DFT results

Calculations on one impact of a neutral 25 eV Ar atom on bare Si(100)-p(2×2) surface with asymmetric dimers (incident along the normal, on a line that passes 1.79 Å from Si at the top and 0.84 Å from Si 1.4 Å below the top, slab at 0 K, depths below the host's highest atom, negative above it) with r²SCAN molecular dynamics (remark: one trajectory, not a mean) yield an E_kin,slab(t = 420.7 fs) of 8.85 eV and an E_kin,slab(t = 462.7 fs) of 6.96 eV.

With r²SCAN molecular dynamics, we obtain for one impact of a neutral 25 eV Ne atom on clean m-HfO2(-111) (incident along the normal, aimed at a point 0.1 Å from the highest Hf atom, on a line that passes 1.69 Å from O at the top and 0.10 Å from Hf 0.9 Å below the top, slab at 0 K, depths below the host's highest atom, negative above it) (remark: one trajectory, not a mean) an E_kin,slab(t = 0.8 fs) of 0.00 eV, an E_kin,slab(t = 5 fs) of 0.00 eV, an E_kin,slab(t = 9.2 fs) of 0.00 eV, an E_kin,slab(t = 13.5 fs) of 0.02 eV, an E_kin,slab(t = 19.2 fs) of 1.60 eV and an E_kin,slab(t = 20 fs) of 2.70 eV.

Calculations on one impact of a neutral 14.3 eV Xe atom on pristine Pt(111) (incident at 45° from the normal, on a line that passes 1.31 Å from Pt at the top and 1.61 Å from Pt at the top, slab at 0 K, depths below the host's highest atom, negative above it) with r²SCAN molecular dynamics (remark: one trajectory, not a mean) yield an E_kin,slab(t = 324.6 fs) of 2.47 eV.